Calculated properties

- Sn5Ni3K (P6/mmm): PBE magnetization M 0.00 μ_B/atom
- PtCs (Cmcm): PBE magnetization M 0.00 μ_B/atom